Computed values

Within r2SCAN+U shifted to the HSE06 gap, Li<sub>2</sub>MnF<sub>4</sub> (#95) is found to have a refractive index at long wavelengths of 1.43, an electronic permittivity of 2.04, a refractive index at 589 nm of 1.44, a birefringence at long wavelengths of 0.001, a birefringence at 589 nm of 0.001 and a Abbe number of 87.

CH<sub>8</sub>N<sub>3</sub>O<sub>4</sub>PS (#15) was studied in r2SCAN+rVV10 shifted to the HSE06 gap, where its refractive index at long wavelengths equals 1.68, its electronic permittivity equals 2.81, its refractive index at 589 nm equals 1.70, its birefringence at long wavelengths equals 0.043, its birefringence at 589 nm equals 0.043 and its Abbe number equals 38.

Within r2SCAN+U shifted to the HSE06 gap, Pb2Mn3(HPO4)2(PO4)2 (P21/c) is found to have a refractive index at long wavelengths of 1.77, an electronic permittivity of 3.14, a refractive index at 589 nm of 1.80, a birefringence at long wavelengths of 0.016, a birefringence at 589 nm of 0.016 and a Abbe number of 45.

Li2AgAuI4 (I-42m) was studied in r2SCAN+rVV10 shifted to the HSE06 gap, where its refractive index at long wavelengths equals 2.07, its electronic permittivity equals 4.29, its refractive index at 589 nm equals 2.17, its birefringence at long wavelengths equals 0.019, its birefringence at 589 nm equals 0.030 and its Abbe number equals 13.

KAgPu<sub>2</sub>S<sub>4</sub> (#63) was studied in r2SCAN shifted to the HSE06 gap, where its refractive index at long wavelengths equals 2.47, its electronic permittivity equals 6.11, its refractive index at 589 nm equals 2.46, its birefringence at long wavelengths equals 0.141, its birefringence at 589 nm equals 0.361 and its onset of direct absorption at 1 per μm equals 1.78 eV.

C13H7Cl3O3 (P-1) was studied in r2SCAN+rVV10 shifted to the HSE06 gap, where its refractive index at long wavelengths equals 1.88, its electronic permittivity equals 3.52, its refractive index at 589 nm equals 1.96, its birefringence at long wavelengths equals 0.473, its birefringence at 589 nm equals 0.579 and its Abbe number equals 12.

Within r2SCAN shifted to the HSE06 gap, HgIr<sub>2</sub>S<sub>4</sub> (#227) is found to have a refractive index at long wavelengths of 3.21, an electronic permittivity of 10.3, a refractive index at 589 nm of 3.83, an onset of direct absorption at 1 per μm of 2.14 eV, a computed onset above band gap of 0.27 eV and an onset of direct absorption at 10 per μm of 2.38 eV.

Within r2SCAN+rVV10 shifted to the HSE06 gap, CsAg<sub>2</sub>NbCl<sub>8</sub> (#2) is found to have a refractive index at long wavelengths of 2.17, an electronic permittivity of 4.70, a refractive index at 589 nm of 2.14, a birefringence at long wavelengths of 0.311, a birefringence at 589 nm of 0.628 and an onset of direct absorption at 1 per μm of 1.05 eV.

Within r2SCAN+U shifted to the HSE06 gap, cubic double perovskite Sr<sub>2</sub>CrNbO<sub>6</sub> is found to have a refractive index at long wavelengths of 2.16, an electronic permittivity of 4.69, a refractive index at 589 nm of 2.23, a Abbe number of 23, an onset of direct absorption at 1 per μm of 4.36 eV and a computed onset above band gap of 1.09 eV.

CsMoO<sub>2</sub>F<sub>3</sub> (#74) was studied in r2SCAN shifted to the HSE06 gap, where its refractive index at long wavelengths equals 1.69, its electronic permittivity equals 2.86, its refractive index at 589 nm equals 1.72, its birefringence at long wavelengths equals 0.218, its birefringence at 589 nm equals 0.240 and its Abbe number equals 37.

KNaPrTaO<sub>5</sub> (#129) was studied in r2SCAN shifted to the HSE06 gap, where its refractive index at long wavelengths equals 1.83, its electronic permittivity equals 3.35, its refractive index at 589 nm equals 1.86, its birefringence at long wavelengths equals 0.005, its birefringence at 589 nm equals 0.007 and its Abbe number equals 43.

RaLa<sub>2</sub>Br<sub>8</sub> (#12) was studied in r2SCAN+rVV10 shifted to the HSE06 gap, where its refractive index at long wavelengths equals 1.99, its electronic permittivity equals 3.95, its refractive index at 589 nm equals 2.04, its birefringence at long wavelengths equals 0.056, its birefringence at 589 nm equals 0.061 and its Abbe number equals 27.